formula; case; functional; remark; result
antipolar orthorhombic (Pbca) Hf0.5Zr0.5O2 with Sr on 3.12% of the cation sites and compensating vacancies on 1.56% of the O sites; clamped to the polar phase's (111) plane at 0% biaxial strain, in its own lowest orientation, one quasi-random Zr16Hf15SrO63 cell; HSE06 on r²SCAN+rVV10 geometries; not checked against measurements; calculated band gap (counting any defect levels) 5.6 eV
polar orthorhombic (Pca21) Hf0.5Zr0.5O2 with Sc on 3.12% of the cation sites and H on 1.56% of the anion sites; zero stress, single Zr16Hf15ScO63H SQS, lowest-energy unconstrained switching path found, 32 f.u. reversed; HSE06 on r²SCAN+rVV10 geometries; -; calculated band gap (at the transition state) 5.6 eV
wz-GaN:Be,Ti with 8.33% Be and 8.33% Ti as percentages of all cation sites; zero stress, single Ga40Be4Ti4N48 SQS, lowest-energy unconstrained switching path found, 48 f.u. reversed; HSE06 on r²SCAN+rVV10 geometries; -; calculated band gap (at the transition state) 3.1 eV
polar orthorhombic (Pca21) HfO2 with Be on 3.12% of the cation sites and compensating vacancies on 1.56% of the O sites; (001) film at 0% biaxial strain, one quasi-random Hf31BeO63 cell, uniform polarization reversal through the tetragonal structure; HSE06 on r²SCAN+rVV10 geometries; the tetragonal structure is distorted; calculated band gap (at the transition state) 6.1 eV
La-doped orthorhombic Pbcn HfO2 with 6.25% of cation sites doped and charge-compensating O vacancies on 1.56% of O sites; in-plane cell vectors of the polar phase's (111) plane scaled by +3% biaxial strain, own orientation of lowest energy, one special quasi-random Hf30La2O63 cell; HSE06 on r²SCAN+rVV10 geometries; not checked against measurements; calculated band gap (counting any defect levels) 5.0 eV
HfO2:Y (Pca2₁, 12.5% cation-site substitution, 3.12% of O sites vacant for charge balance); in-plane cell vectors of the polar phase's (111) plane scaled by -2% biaxial strain, own orientation of lowest energy, one special quasi-random Hf28Y4O62 cell; r2SCAN; not checked against measurements; calculated band gap (counting any defect levels) 4.4 eV
zinc blende GaN with Ca on 12.5% of the cation sites and Sn on 12.5% of the cation sites; stress-free, one quasi-random Ga36Ca6Sn6N48 cell; PBEsol; the same calculation in HSE06 missed its lab check; calculated band gap (counting any defect levels) 0.7 eV
w-AlN with 6.25% Si and 2.08% compensating vacancies on the cation sublattice; (0001) film, in-plane biaxial strain +2%, a single quasi-random Al44Si3N48 configuration; r²SCAN+rVV10; the same calculation in HSE06 missed its lab check; calculated band gap (counting any defect levels) 3.1 eV
TiO2/ZrO2 superlattice (rutile phase, (101) stacking); 2 + 2 cation planes per period, cell relaxed to zero stress, P21/c; PBEsol; not checked against measurements; calculated band gap 2.4 eV
o-HfO2 (Pca2₁, polar) with 1.56% of O sites vacant and uncompensated; (001) film at 0% biaxial strain, Hf32O63 cell, lowest unconstrained path found for polarization reversal in 32 formula units; HSE06 on r²SCAN+rVV10 geometries; -; calculated band gap (at the transition state) 2.9 eV
Hf0.5Zr0.5O2:Ba (Pca2₁, 6.25% cation-site substitution, 3.12% of O sites vacant for charge balance); (001) film, -2% biaxial strain, one Hf15Zr15Ba2O62 SQS, lowest-barrier unconstrained switching path found, 32 f.u.; HSE06 on r²SCAN+rVV10 geometries; -; calculated band gap (at the transition state) 5.4 eV
AlN, layered hexagonal, buckling suppressed by constraint, cation-site dopants Mg (16.7%) and Hf (16.7%); in-plane cell vectors of the wurtzite phase's (0001) plane scaled by 0% biaxial strain, one special quasi-random Al32Mg8Hf8N48 cell; r2SCAN; the same calculation in HSE06 missed its lab check; calculated band gap (counting any defect levels) 1.3 eV
o-ZrO2 (Pca2₁, polar) with 1.56% of O sites vacant and uncompensated; (111) film, 0% biaxial, Zr32O63 cell, uniform switching via Pbcm (O across cation planes); HSE06 on r²SCAN+rVV10 geometries; -; calculated band gap (at the transition state) 2.6 eV
an antiparallel bilayer of CdCl2 on GaSe in AbbA CbA stacking; sites lettered from the bottom, anions in capitals, strained to a common lattice; rev-vdW-DF2; not checked against measurements; calculated band gap 1.5 eV
antipolar orthorhombic Pbca HfO2 with a lanthanum cation fraction of 12.5% and a compensating oxygen-vacancy concentration of 3.12% of O sites; in-plane cell vectors of the polar phase's (001) plane scaled by 0% biaxial strain, own orientation of lowest energy, one special quasi-random Hf28La4O62 cell; PBEsol; not checked against measurements; calculated band gap (counting any defect levels) 3.8 eV
Mg-doped, O-deficient Pca2_1 Hf0.5Zr0.5O2 with Mg on 3.12% of cation sites and O vacancies on 1.56% (charge-compensating) plus 1.56% (uncompensated) of the O sites; fully relaxed, single Zr16Hf15MgO62 SQS; HSE06; not checked against measurements; calculated band gap (counting any defect levels) 2.4 eV